Calculated properties

formula & system & method & remark & shortest bond length Si-Cl [Å] & longest bond length Si-Cl [Å] & bond length Si-Si [Å] & height above the adsorbate-free surface's top heavy atom [Å] \\
\hline
bare monoclinic ZrO2(-111) & Si atom (bonded to 3 Cl and Si) of intact adsorbed Si2Cl6, coverage 0.75 per nm² & r2SCAN+rVV10 & at best metastable, as a reacted form is lower & 2.04 & 2.15 & 2.36 & 2.6 \\